Calculated properties

Q: What does r2SCAN+rVV10 give for CsCdNpSe₃ [Cmcm]?
A: The E_f is -1.5 eV/atom.

Task: estimate the r²SCAN result for Sr2CoRhIn4 [Amm2].
Answer: E_f -0.4 eV/atom

Task: estimate the r²SCAN result for BaAu(HF2)F4 [P-1].
Answer: E_f -2.4 eV/atom

Q: What does r2SCAN+U give for BaLaFe₂O₆ [Fm3̄m]?
A: The E_f is -2.5 eV/atom.

Task: estimate the r²SCAN result for scandium (Sc) [Fm3̄m].
Answer: E_f 0.1 eV/atom

Q: What does r²SCAN give for Ag₃InGa₂ [Pmmn]?
A: The E_f is 0.0 eV/atom.

Task: estimate the r2SCAN+U result for Ba₂BiPuO₆ [C2/m].
Answer: E_f -2.7 eV/atom

Q: What does r²SCAN give for Mg₅In₁₂Sn₂ [C2/m]?
A: The E_f is 0.0 eV/atom.

Task: estimate the r²SCAN result for RbZn(HSeO₃)₂Cl [P2/c].
Answer: E_f -1.2 eV/atom

Task: estimate the r²SCAN result for Ti₂FeRh₉ [P4/mmm].
Answer: E_f -0.5 eV/atom

Q: What does r²SCAN give for TbErAg2S4 [Cmm2]?
A: The E_f is -1.6 eV/atom.

Task: estimate the r²SCAN result for Ba₂ZnIn₃Al₄ [P4̄m2].
Answer: E_f -0.3 eV/atom

Task: estimate the r²SCAN result for PdAuSb₄ [P2₁/c].
Answer: E_f -0.2 eV/atom

Task: estimate the r²SCAN result for CaPd₂Sb [Pnma].
Answer: E_f -0.8 eV/atom

Q: What does r2SCAN+rVV10 give for KZnSbTe₃ [P2₁/m]?
A: The E_f is -0.6 eV/atom.

Task: estimate the r²SCAN result for Mn₂IrSi [F4̄3m].
Answer: E_f -0.4 eV/atom